DFT results

Calculations on a 2D form of Ga2SeS with DFT (LDA) yield an electron affinity χ of 3.85 eV.
Calculations on TaZr2TiO8 (C2/m) with DFT-PBEsol yield a D_calc of 6.234 g cm⁻³, a ⟨dNN⟩ of 2.010 Å, a lattice parameter a of 9.561 Å, a cell parameter along the b axis of 6.290 Å, a unit-cell edge length c of 4.777 Å and an angle β between the conventional lattice vectors a and c of 90.74 deg.
Calculations on monoclinic InGa2AlO6 (Cm, no. 8) (at 12 GPa) with DFT-PBE yield a mean atomic volume of 10.3 Å³ per atom.
With DFT-PBE, we obtain for rhombohedral CdHgSTe (R3m, no. 160) (+1.5% biaxial strain in the (0001) plane) a wavenumber of the lowest-lying optical phonon at the Brillouin zone centre (negative if imaginary) of 21.12 1/cm.